Simulation summary

When Na3AcBi2S6 (C2/m) is calculated with r2SCAN+rVV10, the hole mass (along b) is 0.78 m_e, the hole mass (at 5° from the normal to the bc plane) is 0.92 m_e and the hole mass (at 5° from c) is 2.1 m_e. We ran r2SCAN+rVV10 on LaPI (C2/m) and found that its hole mass (along a) is 0.81 m_e and its hole mass (along b) is 2.6 m_e. When Rb3EuV2O8 (P-3m1) is calculated with r²SCAN, the hole mass (in the ab plane) is 7.3 m_e. We ran r²SCAN on ZnGaAlS4 (I-4) and found that its hole mass (in the ab plane) is 1.2 m_e and its hole mass (along c) is 1.2 m_e. We ran r2SCAN+rVV10 on 8H-cadmium diiodide (P3m1) and found that its hole mass (in the ab plane) is 1.0 m_e and its hole mass (along c) is 3.4 m_e. We ran r2SCAN+rVV10 on C10H20CuN2O4 (P1) and found that its hole mass (at 19° from [1−10]) is 4.8 m_e and its hole mass (at 19° from a) is 20 m_e. We ran r²SCAN on Na2GdIO6 (P21/c) and found that its hole mass (at 18° from the normal to the ab plane) is 3.5 m_e, its hole mass (along b) is 4.1 m_e and its hole mass (at 18° from a) is 6.5 m_e. When BaCa2AgF8 (P-1) is calculated with r²SCAN, the hole mass (along [1−10]) is 7.0 m_e, the hole mass (at 25° from [111]) is 39 m_e and the hole mass (at 17° from [10−1]) is 45 m_e. When Cs2ZrI5Br (I4mm) is calculated with r2SCAN+rVV10, the hole mass (in the ab plane) is 1.1 m_e and the hole mass (along c) is 1.2 m_e. When B3N3H6Cl6 (Pnma) is calculated with r2SCAN+rVV10, the hole mass (along c) is 4.8 m_e, the hole mass (along b) is 5.8 m_e and the hole mass (along a) is 44 m_e. We ran r²SCAN on La4O3N2 (C2/m) and found that its hole mass (at 12° from [101]) is 1.4 m_e, its hole mass (along b) is 2.4 m_e and its hole mass (at 6° from [10−1]) is 6.0 m_e. We ran r2SCAN+rVV10 on CsCuPo (C2/m) and found that its hole mass (along b) is 0.14 m_e, its hole mass (at 22° from the normal to the ab plane) is 4.0 m_e and its hole mass (along [10−1]) is 7.8 m_e. When YCuSe2 (P3m1) is calculated with r²SCAN, the hole mass (in the ab plane) is 0.48 m_e and the hole mass (along c) is 1.0 m_e. When RaPoO3 (P21/m) is calculated with r2SCAN+rVV10, the hole mass (along a) is 0.19 m_e, the hole mass (normal to the ab plane) is 13 m_e and the hole mass (along b) is 13 m_e. We ran r2SCAN+rVV10 on Ca3SbAs (Pmmn) and found that its hole mass (along b) is 0.22 m_e, its hole mass (along c) is 1.7 m_e and its hole mass (along a) is 1.9 m_e. When La2Se3 (dilanthanum triselenide) (P-3m1) is calculated with r2SCAN+rVV10, the hole mass (in the ab plane) is 0.57 m_e and the hole mass (along c) is 0.38 m_e.